4H-SiC, Mg-for-Si substitution (Mg_Si), 4H, Si k site, charge state +1, S = 3/2, approx. C_3v symmetry; PBEsol on HSE06 geometries; total spin-up minus spin-down population of the C atoms: 2.67 electrons; total spin-up minus spin-down population of the Mg atoms: 0.12 electrons; total spin-up minus spin-down population of the Si atoms: 0.21 electrons